Computed values

[r²SCAN] Ti3ZrS3Se5 [Cm]: calculated VBM–CBM gap = 0.00 eV
[TM] NbVSSe3 [P3m1]: calculated VBM–CBM gap = 0.00 eV
[HSEsol] CuAgGa4As2Te4 [C222], at 8 GPa: calculated VBM–CBM gap = 1.20 eV
[PBE0] AgVO₃ [C2/m, no. 12]: calculated VBM–CBM gap = 3.64 eV
[PBEsol+DMFT] NbPd₂ [Immm, no. 71], +3% uniaxial strain parallel to [100]: calculated VBM–CBM gap = 0.00 eV
[r²SCAN+D3(BJ)] HfVSn₂S₈ [P3m1, no. 156], biaxial ε_∥ = +1%, (0001) plane: calculated VBM–CBM gap = 0.00 eV
[r²SCAN-L] Ta₂RuPt [Cmmm, no. 65], +1.6% uniaxial strain parallel to [001]: calculated VBM–CBM gap = 0.00 eV
[OFR2] CsBrCl₆ [C2/m, no. 12]: calculated VBM–CBM gap = 1.82 eV